{"formula": "VIr₃(110) grown on aluminum antimonide (110)", "xc": "r2SCAN+rVV10", "shortest distance across [Å]": 2.44, "interface dipole [eV]": 0.17}
{"formula": "R32 Ni3Se2(01-12) on R-3c AlF3(10-14)", "xc": "r2SCAN+rVV10", "shortest distance across [Å]": 1.99, "interface dipole [eV]": -1.87}
{"formula": "ZrPtGe(001) grown on silicon carbide (110) (F-43m)", "xc": "r2SCAN+rVV10", "shortest distance across [Å]": 2.05, "interface dipole [eV]": -0.60}
{"formula": "Co₂MnGa(111) grown on CaZn₂P₂(0001)", "xc": "r2SCAN+rVV10", "shortest distance across [Å]": 2.41, "interface dipole [eV]": 0.23}
{"formula": "P63mc CdS(11-20) on P3121 GeO2(10-11)", "xc": "r2SCAN+rVV10", "shortest distance across [Å]": 1.72}
{"formula": "Pa-3 PdAs2(111) on P-421m AgYTe2(101)", "xc": "r2SCAN+rVV10", "shortest distance across [Å]": 2.70, "interface dipole [eV]": -0.35}
{"formula": "YPt₂(100) grown on palladium(II) selenide (001)", "xc": "r2SCAN+rVV10", "shortest distance across [Å]": 2.55, "interface dipole [eV]": -1.77}
{"formula": "Pd₇Se₄(110) grown on barium calcium tungstate (101)", "xc": "r2SCAN+rVV10", "shortest distance across [Å]": 2.10, "interface dipole [eV]": 2.99}
{"formula": "titanium ditelluride (0001) grown on tellurium(10-10)", "xc": "r2SCAN+rVV10", "shortest distance across [Å]": 3.46, "interface dipole [eV]": 0.29}
{"formula": "ZrRu(110) grown on boron phosphide (110)", "xc": "r2SCAN+rVV10", "shortest distance across [Å]": 2.28, "interface dipole [eV]": -0.59}
{"formula": "R-3m PdCoO2(0001) on Pnma Sn2S3(001)", "xc": "r2SCAN+rVV10", "shortest distance across [Å]": 2.26, "interface dipole [eV]": -0.35}
{"formula": "Cmcm ZrSi2(021) on P-4m2 AlInP2(112) [zincblende (110)]", "xc": "r2SCAN+rVV10", "shortest distance across [Å]": 2.18, "interface dipole [eV]": 0.50}
{"formula": "LaNi₂(111) grown on hexagonal boron nitride (0001)", "xc": "r2SCAN+rVV10", "shortest distance across [Å]": 2.07, "interface dipole [eV]": 0.84}
{"formula": "platinum silicide (011) grown on CaMg₂Sb₂(10-11)", "xc": "r2SCAN+rVV10", "shortest distance across [Å]": 2.57, "interface dipole [eV]": 1.70}
{"formula": "NdMg₂(110) grown on ferroelectric orthorhombic hafnium oxide (110)", "xc": "r2SCAN+rVV10", "shortest distance across [Å]": 2.02, "interface dipole [eV]": 0.77}
{"formula": "TaRu(101) grown on zirconium silicate (110)", "xc": "r2SCAN+rVV10", "shortest distance across [Å]": 2.10, "interface dipole [eV]": 0.38}